Computed values

Calculations on TiNi9Sn2 [P4/mmm] with r²SCAN yield a width of hyperbolic range of 0.00 eV and a mean interband ε2 from 800 to 2500 nm of 61.
Calculations on Ag2Ga3 [C2/c] with r²SCAN yield a width of hyperbolic range of 0.00 eV and a mean interband ε2 from 800 to 2500 nm of 67.
Calculations on YAg2Ga2 [P4/nmm] with r²SCAN yield a width of hyperbolic range of 0.00 eV and a mean interband ε2 from 800 to 2500 nm of 32.
With r²SCAN, we obtain for MnRh3Ge2 [P6_3/mmc] a width of hyperbolic range of 0.00 eV and a mean interband ε2 from 800 to 2500 nm of 32.
With r²SCAN, we obtain for LaPd3Ga9 [C2/m] a width of hyperbolic range of 0.00 eV and a mean interband ε2 from 800 to 2500 nm of 62.
Calculations on Pd3AuSb6Te2 [R-3] with r²SCAN yield a width of hyperbolic range of 0.00 eV and a mean interband ε2 from 800 to 2500 nm of 39.
With r²SCAN, we obtain for Ba2Cu2Zn15 [R-3m] a width of hyperbolic range of 0.00 eV and a mean interband ε2 from 800 to 2500 nm of 60.
With r²SCAN, we obtain for Au6ZnGa2 [C2/m] a width of hyperbolic range of 0.00 eV and a mean interband ε2 from 800 to 2500 nm of 64.
Calculations on Ca2Zn2Al3 [C2/m] with r²SCAN yield a width of hyperbolic range of 0.00 eV and a mean interband ε2 from 800 to 2500 nm of 34.
With r²SCAN, we obtain for Y2CuZn3 [Pmm2] a width of hyperbolic range of 0.00 eV and a mean interband ε2 from 800 to 2500 nm of 34.
With r²SCAN, we obtain for Ag2CdIn2 [C2/m] a width of hyperbolic range of 0.00 eV and a mean interband ε2 from 800 to 2500 nm of 35.
With r²SCAN, we obtain for LaNi4Cu8 [I4/mmm] a width of hyperbolic range of 0.00 eV and a mean interband ε2 from 800 to 2500 nm of 45.
Calculations on PtCu2Zn8 [Imm2] with r²SCAN yield a width of hyperbolic range of 0.00 eV and a mean interband ε2 from 800 to 2500 nm of 46.
With r²SCAN, we obtain for MgGa4Al [P-6m2] a width of hyperbolic range of 0.00 eV and a mean interband ε2 from 800 to 2500 nm of 71.
With r²SCAN, we obtain for La3Rh7Pd2 [R-3m] a width of hyperbolic range of 0.00 eV and a mean interband ε2 from 800 to 2500 nm of 54.
With r²SCAN, we obtain for Ca6Ag5Ga [Cmmm] a width of hyperbolic range of 0.00 eV and a mean interband ε2 from 800 to 2500 nm of 26.
Calculations on SrMg11Rh [C2/m] with r²SCAN yield a width of hyperbolic range of 0.00 eV and a mean interband ε2 from 800 to 2500 nm of 52.
With r²SCAN, we obtain for ScRhPtIn [I-4m2] a width of hyperbolic range of 0.00 eV and a mean interband ε2 from 800 to 2500 nm of 23.
Calculations on Au2Ge2Bi [I4/mmm] with r²SCAN yield a width of hyperbolic range of 0.00 eV and a mean interband ε2 from 800 to 2500 nm of 68.
Calculations on Sr2Ni3Ge5 [Ibam] with r²SCAN yield a width of hyperbolic range of 0.00 eV and a mean interband ε2 from 800 to 2500 nm of 38.
Calculations on La3Sb2S [Immm] with r²SCAN+rVV10 yield a width of hyperbolic range of 0.00 eV and a mean interband ε2 from 800 to 2500 nm of 1.9.
Calculations on Ca2Pt3GeSi4 [P-4m2] with r²SCAN yield a width of hyperbolic range of 0.00 eV and a mean interband ε2 from 800 to 2500 nm of 35.
With r²SCAN, we obtain for Sc5Mg4Hf [P4/mmm] a width of hyperbolic range of 0.00 eV and a mean interband ε2 from 800 to 2500 nm of 35.
Calculations on CrNiSb2 [P-3m1] with r²SCAN yield a width of hyperbolic range of 0.00 eV and a mean interband ε2 from 800 to 2500 nm of 38.